Relaxed structures from a DFT study of these cases:
- a 2-atom Rh cluster on α-cristobalite SiO2(101) with 4.9 NH2 per nm²
- a single Rh adatom on α-cristobalite SiO2(101) with 4.9 NH2 per nm²
- a 3-atom Rh cluster on α-cristobalite SiO2(101) with 4.9 NH2 per nm²
- a 4-atom Rh cluster on α-cristobalite SiO2(101) with 4.9 NH2 per nm²
- a 5-atom Rh cluster on α-cristobalite SiO2(101) with 4.9 NH2 per nm²
- a 6-atom Rh cluster on α-cristobalite SiO2(101) with 4.9 NH2 per nm²

They can include metastable forms and reference structures, such as a clean host or a free molecule. Learned potentials proposed many of the starting structures, and made any amorphous part.

A slab (H24N8O56Rh4Si32), relaxed in r2SCAN+rVV10 with the first 40 atoms held:
124
Lattice="12.8567 0 0 -2.0524 12.6918 0 0 0 27.6" pbc="T T F"
H 7.08 2.814 2
H 3.353 5.987 2
H -0.375 9.16 2
H 8.755 12.333 2
H 1.73 0.184 2.474
H 10.859 3.357 2.474
H 7.132 6.53 2.474
H 3.405 9.703 2.474
O 5.86 1.102 3.332
O 2.133 4.275 3.332
O 11.262 7.448 3.332
O 7.535 10.621 3.332
Si 6.589 2.542 3.355
Si 2.862 5.715 3.355
Si -0.866 8.888 3.355
Si 8.264 12.061 3.355
Si 2.254 0.294 3.843
O 9.267 0.518 3.774
Si 11.383 3.467 3.843
O 5.539 3.691 3.774
Si 7.656 6.64 3.843
O 1.812 6.864 3.774
Si 3.929 9.813 3.843
O 10.941 10.037 3.774
O 0 2.816 3.898
O 9.129 5.989 3.898
O 5.402 9.162 3.898
O 1.675 12.335 3.898
Si 5.232 0.017 4.345
O 2.383 1.84 4.29
Si 1.505 3.19 4.345
O 11.512 5.013 4.29
Si 10.634 6.363 4.345
O 7.785 8.186 4.29
Si 6.907 9.536 4.345
O 4.058 11.359 4.29
O 7.806 2.578 4.414
O 4.078 5.75 4.414
O 0.351 8.923 4.414
O 9.48 12.096 4.414
Si 5.373 4.895 4.839
Si 1.652 8.069 4.844
Si 10.777 11.238 4.847
Si 9.106 1.719 4.857
O 10.409 2.675 4.866
O 6.683 5.841 4.866
O 2.954 9.022 4.865
O -0.774 12.189 4.865
O 5.233 0.645 5.837
O 1.546 3.824 5.825
O 10.678 6.965 5.849
O 6.96 10.168 5.826
O 5.121 4.318 6.321
O 1.462 7.496 6.341
O 10.56 10.642 6.331
O 8.935 1.151 6.364
O 0.248 2.039 7.25
Si 4.68 0.364 7.329
Si 0.972 3.483 7.287
O 9.388 5.227 7.326
Si 10.119 6.665 7.332
O 5.678 8.415 7.287
Si 6.388 9.867 7.302
O 1.848 11.636 7.319
O -0.083 4.64 7.693
O 9.073 7.82 7.748
O 5.326 11.018 7.687
O 3.667 1.519 7.807
O 7.255 3.788 7.761
Si 5.787 4.446 7.781
Si 2.077 7.651 7.827
Si -1.692 10.778 7.824
Si 9.49 1.269 7.881
O 3.557 7.028 7.898
O -0.222 10.115 7.893
O 10.973 0.646 8.018
O 5.945 5.986 8.256
O 2.168 9.188 8.311
O -1.549 12.326 8.266
O 5.91 0.355 8.375
Si 12.51 1.015 8.359
O 9.585 2.807 8.382
O 2.156 3.517 8.372
Si 8.714 4.17 8.356
O 11.325 6.696 8.421
Si 5.071 7.345 8.358
O 7.601 9.922 8.374
Si 1.276 10.539 8.362
O 4.852 3.615 8.805
Si -0.221 5.821 8.78
O 1.066 6.825 8.795
Si 8.877 9.025 8.812
O 10.178 9.994 8.838
Si 5.146 12.174 8.816
O 8.515 0.428 8.861
Si 3.467 2.731 8.887
N -0.224 1.759 9.897
N 8.66 4.833 9.931
N 1.409 11.168 9.946
N 5.252 8.008 9.954
H 4.914 8.97 10.044
H 7.847 5.397 10.15
H 0.896 12.021 10.137
H 6.244 8.028 10.215
H 0.72 1.826 10.27
N 8.534 8.308 10.325
N 4.888 11.476 10.347
N 3.237 2.015 10.434
H -0.291 4.132 10.391
N -0.205 5.146 10.365
H 9.015 7.439 10.522
H 12.023 1.4 10.619
H 3.92 11.383 10.631
H 8.816 4.186 10.692
H 1.27 10.513 10.704
H 3.937 1.366 10.774
Rh 1.98 5.857 10.813
Rh 4.015 4.346 10.895
H -0.789 5.549 11.086
H 5.47 11.743 11.124
H 2.87 2.593 11.214
H 8.526 8.888 11.151
Rh 4.2 6.712 11.373
Rh 2.976 5.228 12.894

A slab (H24N8O56Rh4Si32, net moment 2 μB), relaxed in r2SCAN+rVV10 with the first 40 atoms held:
124
Lattice="12.8567 0 0 -2.0524 12.6918 0 0 0 27.6" pbc="T T F"
H 7.08 2.814 2
H 3.353 5.987 2
H -0.375 9.16 2
H 8.755 12.333 2
H 1.73 0.184 2.474
H 10.859 3.357 2.474
H 7.132 6.53 2.474
H 3.405 9.703 2.474
O 5.86 1.102 3.332
O 2.133 4.275 3.332
O 11.262 7.448 3.332
O 7.535 10.621 3.332
Si 6.589 2.542 3.355
Si 2.862 5.715 3.355
Si -0.866 8.888 3.355
Si 8.264 12.061 3.355
Si 2.254 0.294 3.843
O 9.267 0.518 3.774
Si 11.383 3.467 3.843
O 5.539 3.691 3.774
Si 7.656 6.64 3.843
O 1.812 6.864 3.774
Si 3.929 9.813 3.843
O 10.941 10.037 3.774
O 0 2.816 3.898
O 9.129 5.989 3.898
O 5.402 9.162 3.898
O 1.675 12.335 3.898
Si 5.232 0.017 4.345
O 2.383 1.84 4.29
Si 1.505 3.19 4.345
O 11.512 5.013 4.29
Si 10.634 6.363 4.345
O 7.785 8.186 4.29
Si 6.907 9.536 4.345
O 4.058 11.359 4.29
O 7.806 2.578 4.414
O 4.078 5.75 4.414
O 0.351 8.923 4.414
O 9.48 12.096 4.414
Si 9.1 1.719 4.847
Si 5.379 4.894 4.845
Si 1.654 8.069 4.838
O 10.41 2.669 4.867
O 6.684 5.843 4.863
O 2.95 9.029 4.864
Si 10.776 11.238 4.855
O -0.775 12.193 4.865
O 5.241 0.639 5.841
O 1.523 3.815 5.834
O 10.693 6.966 5.844
O 6.944 10.19 5.816
O 8.861 1.151 6.338
O 5.193 4.302 6.335
O 1.479 7.465 6.321
O 10.581 10.672 6.358
Si 4.713 0.375 7.34
O 0.2 2.066 7.287
Si 0.945 3.495 7.298
O 9.364 5.274 7.345
Si 10.099 6.711 7.322
O 5.648 8.47 7.297
Si 6.382 9.9 7.302
O 1.847 11.674 7.372
O -0.097 4.655 7.736
O 9.073 7.894 7.68
O 5.348 11.073 7.709
O 10.956 0.603 7.827
Si 9.482 1.264 7.823
O 3.702 1.56 7.789
Si 5.826 4.514 7.808
Si 2.138 7.641 7.786
O 7.263 3.788 7.92
O 3.594 6.992 7.886
O -0.203 10.147 7.926
Si -1.685 10.778 7.861
O 5.983 6.048 8.228
O 2.211 9.189 8.228
Si 12.443 0.988 8.333
O 9.63 2.804 8.311
O 7.615 9.951 8.349
O 5.925 0.401 8.398
O 2.14 3.533 8.376
Si 8.772 4.185 8.392
O 11.31 6.734 8.417
Si 5.099 7.409 8.424
Si 1.314 10.521 8.375
O -1.576 12.328 8.35
Si 3.494 2.787 8.812
O 4.789 3.769 8.832
Si -0.229 5.884 8.767
O 1.076 6.861 8.757
Si 8.871 9.042 8.818
Si 5.167 12.222 8.846
O 8.543 0.467 8.861
O 10.207 9.969 8.876
N 12.484 1.673 9.909
N 8.935 4.832 9.955
N 5.289 8 9.986
N 1.495 11.043 9.992
H 11.746 2.35 10.074
H 8.74 5.821 10.084
H 5.1 8.999 10.063
N 8.581 8.319 10.327
H 0.96 11.845 10.293
N -0.186 5.32 10.415
N 4.878 11.674 10.417
N 3.356 2.412 10.497
H -0.016 4.327 10.533
H 7.597 8.14 10.528
H 3.962 11.307 10.632
H 12.467 1.006 10.669
H 8.563 4.311 10.736
H 1.454 10.319 10.698
H 4.047 1.811 10.932
H 2.431 2.208 10.852
Rh 3.817 4.598 10.884
Rh 1.785 6.279 10.864
H 11.902 5.591 11.017
H 5.603 11.271 10.988
H 9.071 8.649 11.144
H 2.695 7.681 11.207
Rh 4.187 6.97 11.358
Rh 2.817 5.427 12.863

A slab (H24N8O56Rh4Si32, net moment 2 μB), relaxed in PBEsol with the first 40 atoms held:
124
Lattice="12.8567 0 0 -2.0524 12.6918 0 0 0 27.6" pbc="T T F"
H 7.08 2.814 2
H 3.353 5.987 2
H -0.375 9.16 2
H 8.755 12.333 2
H 1.73 0.184 2.474
H 10.859 3.357 2.474
H 7.132 6.53 2.474
H 3.405 9.703 2.474
O 5.86 1.102 3.332
O 2.133 4.275 3.332
O 11.262 7.448 3.332
O 7.535 10.621 3.332
Si 6.589 2.542 3.355
Si 2.862 5.715 3.355
Si -0.866 8.888 3.355
Si 8.264 12.061 3.355
Si 2.254 0.294 3.843
O 9.267 0.518 3.774
Si 11.383 3.467 3.843
O 5.539 3.691 3.774
Si 7.656 6.64 3.843
O 1.812 6.864 3.774
Si 3.929 9.813 3.843
O 10.941 10.037 3.774
O 0 2.816 3.898
O 9.129 5.989 3.898
O 5.402 9.162 3.898
O 1.675 12.335 3.898
Si 5.232 0.017 4.345
O 2.383 1.84 4.29
Si 1.505 3.19 4.345
O 11.512 5.013 4.29
Si 10.634 6.363 4.345
O 7.785 8.186 4.29
Si 6.907 9.536 4.345
O 4.058 11.359 4.29
O 7.806 2.578 4.414
O 4.078 5.75 4.414
O 0.351 8.923 4.414
O 9.48 12.096 4.414
Si 9.108 1.723 4.852
O 10.416 2.677 4.883
Si 5.373 4.89 4.856
O 6.691 5.832 4.885
Si 1.65 8.068 4.858
O 2.958 9.022 4.88
Si 10.785 11.237 4.867
O -0.77 12.201 4.877
O 5.265 0.653 5.831
O 1.574 3.839 5.83
O 10.68 7.021 5.838
O 6.924 10.073 5.88
O 5.13 4.255 6.336
O 8.898 1.182 6.367
O 1.401 7.52 6.363
O 10.617 10.69 6.379
Si 4.668 0.391 7.305
O 0.173 2.199 7.323
Si 1 3.587 7.313
O 9.34 5.384 7.318
Si 10.126 6.822 7.346
O 1.819 11.675 7.345
Si 6.375 9.83 7.402
O 5.588 8.435 7.517
O 3.63 1.581 7.667
O -0.022 4.771 7.712
O 5.358 11.105 7.674
Si 5.737 4.404 7.826
Si 2.059 7.704 7.84
O 9.191 8.041 7.818
Si 9.504 1.367 7.859
O 7.235 3.771 7.896
O 3.535 7.096 7.859
Si -1.73 10.91 7.911
O 10.968 0.7 7.973
O -0.273 10.21 8.117
O 5.891 5.958 8.243
O 9.648 2.934 8.311
Si 8.718 4.27 8.303
O 2.125 9.243 8.348
O -1.496 12.483 8.287
O 5.895 0.451 8.369
Si 12.488 1.109 8.393
O 2.188 3.612 8.418
O 11.333 6.758 8.443
O 7.617 9.98 8.463
Si 1.272 10.615 8.454
Si 4.98 7.337 8.662
Si 3.467 2.695 8.837
Si -0.192 5.922 8.833
Si 5.174 12.289 8.752
O 8.491 0.615 8.886
O 4.813 3.613 8.911
O 1.094 6.908 8.899
O 10.039 10.336 8.933
Si 8.955 9.074 9.118
Rh 7.273 6.773 9.754
N 8.63 5.046 9.877
N -0.213 1.759 9.986
N 1.591 11.291 10.002
H 12.1 2.616 10.138
H 1.381 12.29 10.135
H 9.561 5.298 10.234
N 4.291 6.641 10.314
N 3.173 1.959 10.355
N -0.478 5.181 10.368
H 10.398 7.423 10.447
N 4.964 11.67 10.378
H 3.29 6.707 10.521
N 10.031 8.373 10.528
Rh 6.653 10.37 10.46
H 4.05 11.202 10.483
H 2.173 1.891 10.582
H 0.236 4.488 10.612
H 8.173 4.492 10.607
H 4.654 5.728 10.597
H 12.409 1.098 10.729
Rh 5.531 8.236 10.718
H 1.284 10.761 10.816
H 10.757 9.013 10.859
H 5.031 12.389 11.104
H 3.715 2.264 11.16
H -0.56 5.822 11.161
Rh 8.121 8.512 11.178

A slab (H24N8O56Rh4Si32, net moment 2 μB), relaxed in rev-vdW-DF2 with the first 40 atoms held:
124
Lattice="12.8567 0 0 -2.0524 12.6918 0 0 0 27.6" pbc="T T F"
H 7.08 2.814 2
H 3.353 5.987 2
H -0.375 9.16 2
H 8.755 12.333 2
H 1.73 0.184 2.474
H 10.859 3.357 2.474
H 7.132 6.53 2.474
H 3.405 9.703 2.474
O 5.86 1.102 3.332
O 2.133 4.275 3.332
O 11.262 7.448 3.332
O 7.535 10.621 3.332
Si 6.589 2.542 3.355
Si 2.862 5.715 3.355
Si -0.866 8.888 3.355
Si 8.264 12.061 3.355
Si 2.254 0.294 3.843
O 9.267 0.518 3.774
Si 11.383 3.467 3.843
O 5.539 3.691 3.774
Si 7.656 6.64 3.843
O 1.812 6.864 3.774
Si 3.929 9.813 3.843
O 10.941 10.037 3.774
O 0 2.816 3.898
O 9.129 5.989 3.898
O 5.402 9.162 3.898
O 1.675 12.335 3.898
Si 5.232 0.017 4.345
O 2.383 1.84 4.29
Si 1.505 3.19 4.345
O 11.512 5.013 4.29
Si 10.634 6.363 4.345
O 7.785 8.186 4.29
Si 6.907 9.536 4.345
O 4.058 11.359 4.29
O 7.806 2.578 4.414
O 4.078 5.75 4.414
O 0.351 8.923 4.414
O 9.48 12.096 4.414
Si 9.104 1.718 4.867
O 10.417 2.675 4.894
Si 5.373 4.885 4.862
O 6.693 5.833 4.893
Si 1.647 8.064 4.862
O 2.957 9.021 4.889
Si 10.785 11.24 4.856
O -0.766 12.202 4.89
O 5.292 0.689 5.821
O 1.563 3.849 5.832
O 10.696 7.003 5.85
O 6.91 10.07 5.892
O 5.149 4.201 6.324
O 8.896 1.159 6.384
O 1.37 7.495 6.356
O 10.607 10.663 6.359
Si 4.749 0.365 7.308
O 0.237 2.133 7.308
Si 1.027 3.549 7.326
O 1.999 11.595 7.295
O 9.484 5.27 7.378
Si 10.203 6.733 7.368
Si 6.411 9.777 7.433
O 5.693 8.356 7.576
O 3.634 1.469 7.731
O 3.6 7.018 7.678
O 7.314 3.702 7.84
Si 5.806 4.329 7.8
O -0.028 4.692 7.788
Si 2.126 7.625 7.794
Si -1.591 10.851 7.832
O 5.383 11.009 7.804
O 11.022 0.607 7.894
Si 9.546 1.279 7.871
O 9.174 7.879 7.86
O -0.125 10.17 7.919
O 5.969 5.884 8.206
Si 8.779 4.179 8.344
O 2.232 9.155 8.336
O -1.438 12.408 8.293
O 5.988 0.451 8.361
Si 12.528 1.035 8.364
O 9.705 2.833 8.377
O 2.245 3.572 8.404
O 7.713 9.952 8.431
Si 1.401 10.54 8.383
O 11.422 6.799 8.454
Si 4.975 7.209 8.632
Si 5.209 12.237 8.836
O 8.579 0.501 8.927
Si 3.513 2.646 8.854
O 4.898 3.507 8.879
Si -0.141 5.896 8.871
O 1.2 6.813 8.886
Si 8.995 9.102 8.925
O 10.278 10.122 8.877
N 8.616 4.954 9.919
N 1.613 11.213 9.95
N -0.229 1.682 9.964
Rh 7.087 6.662 9.991
H 12.047 2.51 10.121
N 4.092 6.292 10.129
H 1.34 12.187 10.118
H 3.073 6.228 10.184
H 9.528 5.218 10.312
N 3.234 1.989 10.412
N -0.475 5.219 10.426
H 4.537 5.445 10.488
H 3.914 11.317 10.53
N 4.878 11.688 10.476
H 8.153 4.374 10.628
H 9.885 7.762 10.632
N 9.311 8.619 10.643
H 12.435 1.011 10.71
H 2.252 1.924 10.689
H 0.195 4.51 10.729
Rh 5.05 7.997 10.796
H 1.379 10.632 10.753
H 9.891 9.353 11.074
Rh 6.195 10.076 11.068
H 3.819 2.291 11.187
H -0.58 5.888 11.19
H 4.946 12.444 11.168
Rh 7.617 8.229 11.702

A slab (H24N8O56Rh4Si32), relaxed in PBEsol with the first 40 atoms held:
124
Lattice="12.8567 0 0 -2.0524 12.6918 0 0 0 27.6" pbc="T T F"
H 7.08 2.814 2
H 3.353 5.987 2
H -0.375 9.16 2
H 8.755 12.333 2
H 1.73 0.184 2.474
H 10.859 3.357 2.474
H 7.132 6.53 2.474
H 3.405 9.703 2.474
O 5.86 1.102 3.332
O 2.133 4.275 3.332
O 11.262 7.448 3.332
O 7.535 10.621 3.332
Si 6.589 2.542 3.355
Si 2.862 5.715 3.355
Si -0.866 8.888 3.355
Si 8.264 12.061 3.355
Si 2.254 0.294 3.843
O 9.267 0.518 3.774
Si 11.383 3.467 3.843
O 5.539 3.691 3.774
Si 7.656 6.64 3.843
O 1.812 6.864 3.774
Si 3.929 9.813 3.843
O 10.941 10.037 3.774
O 0 2.816 3.898
O 9.129 5.989 3.898
O 5.402 9.162 3.898
O 1.675 12.335 3.898
Si 5.232 0.017 4.345
O 2.383 1.84 4.29
Si 1.505 3.19 4.345
O 11.512 5.013 4.29
Si 10.634 6.363 4.345
O 7.785 8.186 4.29
Si 6.907 9.536 4.345
O 4.058 11.359 4.29
O 7.806 2.578 4.414
O 4.078 5.75 4.414
O 0.351 8.923 4.414
O 9.48 12.096 4.414
Si 5.376 4.895 4.85
Si 9.108 1.717 4.874
O 10.414 2.676 4.882
O 6.69 5.841 4.883
Si 1.655 8.068 4.856
O 2.961 9.024 4.882
Si 10.78 11.236 4.862
O -0.767 12.19 4.881
O 5.217 0.647 5.848
O 1.549 3.824 5.831
O 6.965 10.156 5.838
O 10.685 6.953 5.865
O 5.113 4.329 6.343
O 8.943 1.166 6.399
O 1.46 7.503 6.363
O 10.569 10.651 6.361
O 0.223 2.036 7.257
Si 0.96 3.479 7.292
O 5.677 8.414 7.341
Si 6.39 9.867 7.322
Si 4.673 0.381 7.355
O 9.39 5.222 7.37
Si 10.131 6.66 7.36
O 1.834 11.65 7.364
O -0.1 4.648 7.686
O 5.326 11.034 7.676
O 7.251 3.78 7.783
Si 5.787 4.462 7.807
O 9.082 7.826 7.765
Si 9.48 1.278 7.934
O 3.662 1.538 7.857
O 3.569 7.029 7.918
Si 2.089 7.662 7.852
Si -1.696 10.791 7.869
O -0.225 10.117 7.963
O 10.967 0.654 8.102
O 5.971 5.997 8.305
O -1.545 12.339 8.329
O 5.915 0.378 8.397
Si 12.512 1.035 8.412
O 2.132 3.524 8.394
Si 8.698 4.18 8.411
Si 5.072 7.35 8.435
O 2.179 9.198 8.354
O 7.607 9.945 8.398
Si 1.28 10.551 8.421
O 9.575 2.813 8.464
O 11.33 6.695 8.471
Si -0.207 5.809 8.805
O 1.078 6.828 8.831
Si 8.873 9.025 8.842
Si 5.136 12.164 8.835
O 8.506 0.427 8.919
Si 3.451 2.758 8.941
O 4.856 3.633 8.851
O 10.177 10 8.894
N -0.169 1.81 9.94
N 8.611 4.859 9.986
N 5.282 8.028 10.03
N 1.448 11.171 10.014
H 4.965 9.013 10.117
H 7.757 5.391 10.182
H 0.948 12.044 10.205
H 0.801 1.834 10.283
H 6.295 8.027 10.276
N 8.499 8.292 10.35
N 4.835 11.412 10.343
H -0.191 4.084 10.387
N -0.133 5.115 10.394
N 3.212 2.056 10.505
H 8.946 7.385 10.515
H 3.836 11.337 10.568
H 12.088 1.45 10.683
H 8.764 4.202 10.752
Rh 1.967 5.861 10.777
H 1.272 10.507 10.77
H 3.92 1.409 10.861
Rh 3.984 4.349 10.863
H -0.744 5.48 11.128
H 8.538 8.859 11.196
H 5.37 11.707 11.158
H 2.863 2.688 11.285
Rh 4.2 6.71 11.328
Rh 2.972 5.23 12.849

A slab (H24N8O56Rh4Si32), relaxed in rev-vdW-DF2 with the first 40 atoms held:
124
Lattice="12.8567 0 0 -2.0524 12.6918 0 0 0 27.6" pbc="T T F"
H 7.08 2.814 2
H 3.353 5.987 2
H -0.375 9.16 2
H 8.755 12.333 2
H 1.73 0.184 2.474
H 10.859 3.357 2.474
H 7.132 6.53 2.474
H 3.405 9.703 2.474
O 5.86 1.102 3.332
O 2.133 4.275 3.332
O 11.262 7.448 3.332
O 7.535 10.621 3.332
Si 6.589 2.542 3.355
Si 2.862 5.715 3.355
Si -0.866 8.888 3.355
Si 8.264 12.061 3.355
Si 2.254 0.294 3.843
O 9.267 0.518 3.774
Si 11.383 3.467 3.843
O 5.539 3.691 3.774
Si 7.656 6.64 3.843
O 1.812 6.864 3.774
Si 3.929 9.813 3.843
O 10.941 10.037 3.774
O 0 2.816 3.898
O 9.129 5.989 3.898
O 5.402 9.162 3.898
O 1.675 12.335 3.898
Si 5.232 0.017 4.345
O 2.383 1.84 4.29
Si 1.505 3.19 4.345
O 11.512 5.013 4.29
Si 10.634 6.363 4.345
O 7.785 8.186 4.29
Si 6.907 9.536 4.345
O 4.058 11.359 4.29
O 7.806 2.578 4.414
O 4.078 5.75 4.414
O 0.351 8.923 4.414
O 9.48 12.096 4.414
Si 9.106 1.714 4.876
O 10.416 2.675 4.893
Si 5.374 4.892 4.858
O 6.691 5.842 4.893
Si 1.653 8.065 4.863
O 2.963 9.023 4.892
Si 10.778 11.234 4.866
O -0.766 12.19 4.892
O 5.232 0.652 5.848
O 1.544 3.83 5.835
O 6.962 10.174 5.837
O 10.678 6.971 5.861
O 5.112 4.309 6.349
O 8.925 1.135 6.39
O 1.452 7.48 6.365
O 10.552 10.63 6.357
Si 4.671 0.374 7.349
O 0.244 2.026 7.272
Si 0.962 3.484 7.304
O 5.679 8.407 7.315
Si 6.382 9.874 7.321
O 1.848 11.629 7.348
O 9.387 5.218 7.35
Si 10.113 6.669 7.353
O -0.116 4.638 7.708
O 5.301 11.025 7.698
O 3.639 1.528 7.824
O 7.263 3.747 7.788
Si 5.796 4.431 7.814
O 9.048 7.823 7.769
Si 9.497 1.248 7.914
O 3.568 6.981 7.918
Si 2.088 7.629 7.855
O -0.21 10.071 7.918
Si -1.681 10.76 7.856
O 10.98 0.598 8.045
O 5.981 5.975 8.303
O 2.208 9.173 8.347
O -1.511 12.314 8.308
O 5.9 0.384 8.414
Si 12.517 0.997 8.398
O 9.621 2.793 8.421
O 2.14 3.543 8.409
Si 8.724 4.153 8.395
Si 5.08 7.332 8.401
O 7.594 9.95 8.41
Si 1.289 10.52 8.4
O 11.317 6.716 8.462
Si -0.232 5.815 8.817
O 1.075 6.809 8.843
O 8.517 0.42 8.917
Si 3.449 2.736 8.931
O 4.855 3.61 8.86
Si 8.865 9.028 8.851
O 10.185 9.987 8.891
Si 5.13 12.173 8.852
N -0.228 1.744 9.947
N 8.665 4.813 9.982
N 5.247 7.999 10.009
N 1.414 11.141 9.999
H 4.913 8.973 10.092
H 7.838 5.374 10.2
H 0.885 11.995 10.194
H 0.723 1.796 10.329
H 6.251 8.018 10.271
H -0.303 4.105 10.428
N -0.214 5.13 10.412
N 8.503 8.306 10.369
N 4.856 11.446 10.38
N 3.206 1.992 10.476
H 8.992 7.432 10.572
H 3.873 11.36 10.648
H 12.008 1.371 10.665
H 8.82 4.153 10.744
H 3.918 1.337 10.811
H 1.266 10.469 10.754
Rh 3.999 4.331 10.947
Rh 1.957 5.842 10.873
H -0.825 5.53 11.125
H 8.503 8.898 11.198
H 5.428 11.727 11.172
H 2.849 2.579 11.268
Rh 4.193 6.703 11.435
Rh 2.97 5.191 12.962

A slab (H24N8O56Rh5Si32, net moment 1 μB), relaxed in r2SCAN+rVV10 with the first 40 atoms held:
125
Lattice="12.8567 0 0 -2.0524 12.6918 0 0 0 27.6" pbc="T T F"
H 7.08 2.814 2
H 3.353 5.987 2
H -0.375 9.16 2
H 8.755 12.333 2
H 1.73 0.184 2.474
H 10.859 3.357 2.474
H 7.132 6.53 2.474
H 3.405 9.703 2.474
O 5.86 1.102 3.332
O 2.133 4.275 3.332
O 11.262 7.448 3.332
O 7.535 10.621 3.332
Si 6.589 2.542 3.355
Si 2.862 5.715 3.355
Si -0.866 8.888 3.355
Si 8.264 12.061 3.355
Si 2.254 0.294 3.843
O 9.267 0.518 3.774
Si 11.383 3.467 3.843
O 5.539 3.691 3.774
Si 7.656 6.64 3.843
O 1.812 6.864 3.774
Si 3.929 9.813 3.843
O 10.941 10.037 3.774
O 0 2.816 3.898
O 9.129 5.989 3.898
O 5.402 9.162 3.898
O 1.675 12.335 3.898
Si 5.232 0.017 4.345
O 2.383 1.84 4.29
Si 1.505 3.19 4.345
O 11.512 5.013 4.29
Si 10.634 6.363 4.345
O 7.785 8.186 4.29
Si 6.907 9.536 4.345
O 4.058 11.359 4.29
O 7.806 2.578 4.414
O 4.078 5.75 4.414
O 0.351 8.923 4.414
O 9.48 12.096 4.414
Si 9.103 1.721 4.841
Si 5.38 4.893 4.838
Si 1.65 8.065 4.848
O 10.41 2.672 4.866
O 6.679 5.852 4.865
O 2.952 9.023 4.866
Si 10.779 11.237 4.853
O -0.774 12.193 4.867
O 5.231 0.666 5.821
O 1.548 3.812 5.84
O 10.692 6.994 5.827
O 6.883 10.149 5.849
O 8.893 1.132 6.326
O 5.212 4.264 6.309
O 1.467 7.475 6.339
O 10.592 10.661 6.352
Si 4.743 0.334 7.317
O 0.326 2.031 7.308
Si 1.011 3.49 7.325
O 9.426 5.225 7.276
Si 10.126 6.682 7.303
O 1.995 11.568 7.328
O 5.626 8.454 7.417
Si 6.398 9.869 7.369
O 9.06 7.821 7.702
O 11.058 0.584 7.752
Si 9.59 1.246 7.779
O 3.659 1.427 7.818
Si 5.863 4.421 7.778
O -0.061 4.608 7.778
Si 2.088 7.569 7.83
Si -1.636 10.748 7.841
O 7.332 3.769 7.858
O 3.563 6.923 7.891
O -0.144 10.131 7.862
O 5.37 11.006 7.888
O 9.742 2.791 8.242
O 5.987 5.966 8.197
O 6.009 0.441 8.301
Si 12.525 0.964 8.336
Si 8.836 4.128 8.323
O 2.209 9.107 8.329
O 2.223 3.551 8.399
O 11.345 6.73 8.371
Si 5.072 7.286 8.393
O 7.67 9.901 8.361
Si 1.363 10.486 8.355
O -1.526 12.281 8.364
O 4.838 3.623 8.745
O 8.667 0.435 8.817
Si 3.513 2.683 8.823
Si -0.237 5.84 8.817
O 1.095 6.762 8.818
Si 8.931 8.993 8.824
O 10.279 9.9 8.846
Si 5.229 12.312 8.846
N 12.543 1.643 9.901
N 8.982 4.735 9.942
N 1.502 11.127 9.937
H 11.999 2.49 10.026
N 5.239 7.703 10.037
H 8.634 5.686 10.075
H 1.01 11.995 10.111
H 9.964 4.74 10.229
N -0.597 5.197 10.363
N 8.7 8.314 10.361
H 4.661 8.441 10.414
N 3.387 2.253 10.478
N 4.894 11.977 10.516
H 7.755 8.066 10.63
H 12.356 1.02 10.675
H 5.22 6.89 10.663
H 1.324 10.492 10.703
H 3.955 11.61 10.666
H 3.864 1.436 10.849
H 0.115 4.608 10.777
H 2.53 2.445 10.978
Rh 5.391 3.321 10.961
H 5.569 11.402 11.01
H -0.9 5.863 11.061
H 9.23 8.645 11.15
Rh 6.885 1.307 11.446
Rh 7.802 3.659 11.464
Rh 6.189 5.255 12.458
Rh 6.248 2.922 13.196
